Simulation summary

rev-vdW-DF2//r2SCAN+rVV10 gives the removal of one surface atom as H2O(g) on initially clean wurtzite ZnO(10-10) surface after adsorption of 1.5 HBr molecules per nm² (in-plane supercell area: 1.34 nm2) (remark: not checked against measurements; an upper bound) a removal energy (at the easiest site found, with any ligands taken from the surface) of 3.41 eV. ωB97M-V//r2SCAN+rVV10 predicts that the reaction HfH* + F* + SiH4(g) → HfH2* + SiH3F(g) at a top Hf atom (originally bonded to 6 F) on HfF4(100) surface (in-plane supercell area: 1.52 nm2) (remark: not checked against measurements) has a reaction energy of the ligand's uptake of 0.92 eV. ωB97M-V//ωB97X-D3(BJ) predicts that the gas-phase dissociative ionization e⁻ + RhCl2(OH) → RhCl(OH)⁺ + Cl + 2 e⁻ (remark: not checked against measurements; a ground state's spin is unsure) has a thermochemical threshold energy at 0 K of 12.04 eV. ωB97X-D3(BJ) gives gaseous SiHI2⁻ (singlet, anion of: diiodosilyl radical) a harmonic wavenumber (mode 1 of 6 in ascending order) of 70 cm-1, a harmonic wavenumber (mode 2 of 6 in ascending order) of 287 cm-1, a harmonic wavenumber (mode 3 of 6 in ascending order) of 296 cm-1, a harmonic wavenumber (mode 4 of 6 in ascending order) of 683 cm-1, a harmonic wavenumber (mode 5 of 6 in ascending order) of 718 cm-1 and a harmonic wavenumber (mode 6 of 6 in ascending order) of 2031 cm-1. HSE06 on r2SCAN+rVV10 geometries gives wurtzite GaN with Mg on 8.33% of the cation sites and Nb on 4.17% of the cation sites (stress-free, one quasi-random Ga42Mg4Nb2N48 cell, uniform polarization reversal through the layered hexagonal structure) a theoretical band gap (at the transition state) of 2.65 eV. HSE06 (relaxed in HSE06) gives F interstitial defect in amorphous InGaZnO4, cooling rate = 3 K/ps (at a site where it rests at charge -1 as a fluoride ion, with F bonded to Zn at 2.05 Å, Zn at 2.20 Å, In at 2.31 Å, In at 2.51 Å, Fermi level at the conduction band minimum, against ½F2) (remark: a learned potential made the glass; not checked against measurements; one site in one model; includes a lasting rearrangement of the glass) a formation energy (charge -1) of -2.97 eV. r2SCAN+rVV10 gives layered h-AlN (constrained flat) with 6.25 cat.% Zn and charge-compensating nitrogen vacancies (2.08% of N sites) (stress-free, Al45Zn3N47 SQS supercell, one configuration) an effective coordination number of Al of 4.6, a mean bond length of Al of 1.941 Å, an effective coordination number of Zn of 4.2, a mean bond length of Zn of 2.036 Å, an effective coordination number of N of 4.6 and a mean bond length of N of 1.945 Å. r2SCAN+rVV10 gives the etch step (*O)2(*S)SiF + CH3F(g) → (*O)2SiF2 + *S(CH3) (CH3F breaking the Si-S back bond; S in place of one of the site's O neighbours) on OH-terminated SiO2(101) (α-cristobalite, single silanols, 4.9 OH nm⁻²) (lateral cell size: 1.63 nm²) (remark: not checked against measurements) an adsorption energy before reaction (negative if bound) of -0.42 eV and a reaction energy (from the separated reactants to the product, at the best site found) of -0.68 eV. ωB97M-V//ωB97X-D3(BJ) gives gaseous ZnCl2(CO) (name: carbonyldichlorozinc) a Cl 3p share of the orbital emptied by vertical ionization of 97 % and a root-mean-square radius of the orbital emptied by vertical ionization of 2.3 Å. PBEsol + dilute-defect thermodynamics predicts that the Ti_i defect in titanium trialuminide (I4/mmm) (near-⟨001⟩ Ti-Al split interstitial on the Al site, D0_22 phase) (remark: not checked against measurements) has an effective (Arrhenius) formation energy at 300 °C (stoichiometric crystal) of 4.61 eV, an effective (Arrhenius) formation energy at 300 °C (0.2 at.% excess Al) of 5.56 eV and an effective (Arrhenius) formation energy at 300 °C (0.2 at.% excess Ti) of 3.65 eV. r2SCAN with semicore states gives an O atom (bonded to 2 In and 2 Zn at 1.97 to 2.36 Å) in amorphous InGaZnO_x (In/Ga/Zn molar ratio 2/1/3) (melt-quench model no. 1, without defects) (remark: such values missed their lab check; a learned potential made the glass) a quadrupole coupling C_Q of ¹⁷O of 2.59 MHz. ωB97M-V/SMD//B3LYP-D4 predicts that the aqueous cleavage of the Si-N bond of Si(NH2)2F-NHSiH3 (a cluster model of silicon nitride) by water (helped by acetic acid) (1 M etchant, 3 more waters treated explicitly, associative channel, distinct from the lowest-lying path found) (remark: this method missed its lab check; ωB97M-V's Si-N barriers are far below those from measured etch rates) has a Gibbs energy barrier at 25 °C (largest rise from the reactants or any minimum reached first) of 34.1 kJ/mol. LAK on r2SCAN geometries gives an O atom (bonded to 3 Ga; 3.50 Å from the defect) at an O vacancy (charge +2; the missing O was bonded to 2 Ga and 1 Zn; nearest metals Zn at 2.2 Å, Ga at 2.3 Å, Ga at 2.6 Å, Zn at 3.3 Å and Zn at 3.5 Å) in amorphous InGaZnO_x (In/Ga/Zn molar ratio 1/2/1) (remark: such values missed their lab check; a learned potential made the glass) a quadrupole coupling C_Q of ¹⁷O of 5.72 MHz. r2SCAN meta-GGA predicts that an In atom (bonded to 4 O at 2.04 to 2.18 Å) in amorphous InGaZnO_x (In/Ga/Zn molar ratio 5/1/6) (melt-quench model no. 3, without defects) (remark: such values missed their lab check, which had only other elements; a learned potential made the glass) has a quadrupole coupling C_Q of ¹¹⁵In of 342 MHz and a field-gradient asymmetry η of 0.09. DD-r2SCAN gives As on N's site in wurtzite GaN (P63mc) (in its lowest form at each charge) (remark: not checked against measurements) a lowest principal value of the elastic dipole (positive if it expands the crystal) (charge 0) of 21.8 eV, a middle principal value of the elastic dipole (positive if it expands the crystal) (charge 0) of 21.8 eV and a highest principal value of the elastic dipole (positive if it expands the crystal) (charge 0) of 22.9 eV. HSE06 (relaxed in HSE06) predicts that O interstitial in amorphous Ga2O3 (peroxo species when q = 0, r(O–Ga) = 1.95, 2.10 Å and, for the partner atom, r(O′–Ga) = 1.93, 2.01 Å) (remark: a learned potential made the glass; not checked against measurements, and a related check on crystals missed; the RPA puts such levels lower in energy; one site in one model) has a transition level below conduction band (0/-2) of 1.62 eV. ωB97M-V without VV10//ωB97X-D3(BJ) predicts that gaseous ZrCl(NH2)3 (name: triamidochlorozirconium) (remark: not checked against measurements) has a mean static electronic polarizability of 12.7 Å³. LAK + Landauer transport gives Mg substituting for Al at the Σ3 (112)[1-10] symmetric tilt grain boundary in CsCl-type NiAl (4.98 solute atoms/nm²) (remark: the same calculation in r2SCAN missed its lab check on pure metals' clean boundaries; may not be converged) a specific resistance added to the clean boundary's of 0.087 fΩ m², a specific resistance of 0.393 fΩ m², a mean electron reflection probability of 29.1 % and a Landauer conductance per area of 0.7418 ×10¹⁵ S/m². r2SCAN on r2SCAN+rVV10 geometries predicts that a C atom (in C2H6In; bonded to 3 H and In; one of 2 alike) of the adsorbed product of the step O-H* + InMe3 → O-InMe2* + CH4 on (0001)-oriented α-Al2O3 with its surface hydroxylated to 15.3 bridging OH per nm² (at a coverage of 0.73/nm²) (remark: the product may have lower forms) has a Bader charge of C (ground state) of -0.41 e, a Bader charge of C (with the core hole, counting its charge) of -1.21 e, an adsorbate's gain of Bader electrons with the core hole (which overstates the charge transfer) of 0.15 and a range of the initial-state C 1s shifts over the like atoms (highest less lowest) of 0.06 eV. harmonic transition-state theory on r2SCAN+rVV10//rev-vdW-DF2 predicts that the dissociation of adsorbed SiH3I into adsorbed SiH2I and adsorbed H on the Ru/Si-terminated (110) surface of CsCl-type RuSi (remark: the same calculation in rev-vdW-DF2 missed its lab check on barriers; it probably has a faster way to split) has a log10 of the backward rate constant in s⁻¹ (300 °C, per site at unit coverages) of 9.5 and a log10 of the reaction probability per collision from the gas (300 °C) of 0.0. DLPNO-CCSD(T)/CBS//B3LYP-D4 plus ωB97M-V/SMD solvation predicts that the transformation of HF plus GeH(OH)2(GeH3) into H2 plus GeF(OH)2(GeH3) under aqueous conditions (purely implicit solvation in pure water, undissociated molecules at 1 M) (remark: checked against only a few measurements; the continuum hydrates HF too weakly) has a Gibbs energy of reaction at 25 °C of -51.0 kJ/mol. rev-vdW-DF2//r2SCAN+rVV10 gives the ligand transfer F* + AlCl(CH3)2 → Cl* + AlF(CH3)2, which hands Cl to a top Hf atom (originally bonded to 5 F and 1 O) on am-HfO2 with 6.7 F per nm² of surface (in-plane supercell area: 1.19 nm2) (remark: r2SCAN+rVV10 missed its lab check on barriers; a higher saddle may lie on the way; a lower path may exist; one patch of a glass that a learned potential made; the barrier may be largely the molecule's release from another site; the surface is metastable, as it has a lower form) an activation barrier (from the adsorbed state) of 0.76 eV, a transition-state energy (relative to the separated reactants) of -0.86 eV, a reverse barrier (from the adsorbed products) of 0.71 eV and an overall barrier (largest rise from any state to a later one, desorption included) of 1.65 eV. HSE06 hybrid DFT gives the N_Al defect in aluminum nitride (charge -1, spin 1/2, about Cs symmetry, nucleus: N with 2 N at 1.45 Å, part of the defect and with the most spin) a principal ¹⁴N hyperfine value (smallest in size) of 16.9 MHz, a principal ¹⁴N hyperfine value (middle in size) of 17.7 MHz, a principal ¹⁴N hyperfine value (largest in size) of 130 MHz and a core-polarization part of the isotropic ¹⁴N hyperfine coupling of -36.9 MHz. r2SCAN-D4//ωB97X-D3(BJ) gives the ClO2 + F channel of gas-phase ClO2F dissociation (remark: not checked against measurements) a bond dissociation energy at 0 K of 2.22 eV. transition-state theory on optB88-vdW//r2SCAN+rVV10 gives TiBr4 adsorbed on a-Si3N4 slab terminated by NH2 (4.3 nm⁻²) and NH (4.3 nm⁻²) (1.16 nm² supercell, gas pressure 10 Pa) (remark: not checked against measurements; includes a surface proton's move; one patch of a glass that a learned potential made; the slab has a lower form) a log10 of the equilibrium fractional coverage by the intact molecule, ignoring reactions (250 °C) of 0.0. HSE06-D3(BJ)//r2SCAN+rVV10 with a ωB97M-V cluster correction gives the reaction PH2C(CH3)3(g) → PHC(CH3)3* + H* (dissociative adsorption) at two bonded surface atoms (bare Ge and bare Ge) on otherwise hydrogen-covered germanium (110) surface (1.36 nm² simulation cell) (remark: not checked against measurements) an adsorption energy before reaction (negative if bound) of -1.44 eV and a reaction energy (from the separated reactants to the product) of -1.49 eV. ωB97M-V//ωB97X-D3(BJ) predicts that gaseous Mo(CO)3(NH3)⁺ (cation of: amminetricarbonylmolybdenum) has a ground-state spin multiplicity of 2. HSE06 hybrid DFT predicts that the F_i-Va_Si associate in 4H-silicon carbide (4H polytype, charge -1, spin 1, on the hexagonal site of Si, about Cs symmetry, nucleus: C with 4 Si at 1.87 to 1.90 Å, 2.93 Å from the atom with the most spin) has a principal ¹³C hyperfine value (smallest in size) of 5.38 MHz, a principal ¹³C hyperfine value (middle in size) of 5.46 MHz, a principal ¹³C hyperfine value (largest in size) of 9.14 MHz and a core-polarization part of the isotropic ¹³C hyperfine coupling of -1.07 MHz. optB88-vdW//r2SCAN+rVV10 gives B2H6 adsorbed on Si(100) (2×1) reconstructed surface with every dimer atom capped by one H (1.18 nm² periodic slab model) (remark: not checked against measurements) a molecular adsorption energy (negative if bound) of -0.27 eV. r2SCAN meta-GGA predicts that an interstitial O2 molecule in amorphous Ga-Zn oxide (Ga:Zn = 1:5) (at a site beside a void where it rests at charge 0 as a triplet O2 molecule, with O bonded to no metal, and O bonded to Zn at 2.47 Å) (remark: a learned potential made the glass; not checked against measurements, and a related check on crystals missed; one site in one model; includes a lasting rearrangement of the glass) has a transition level below conduction band (0/-2) of 0.66 eV and a transition level below conduction band (-1/-2) of 0.80 eV. PBE0-D3(BJ)/SMD//B3LYP-D4 predicts that the transformation of SiF2(NH2)2 plus H2O into NH3 plus SiF2(OH)(NH2) under aqueous conditions (purely implicit solvation in pure water, undissociated molecules at 1 M) (remark: checked against only a few measurements) has a Gibbs energy of reaction at 25 °C of -35.7 kJ/mol. r2SCAN + transition-state theory predicts that interstitial hydrogen in amorphous gallium zinc oxide (Ga:Zn = 1:1) (averaged across samples) (remark: a learned potential made the glass; the activation energy is too high, to judge by measurements) has an activation energy of the defect's diffusivity (charge +1, 100 to 400 °C) of 1.12 eV.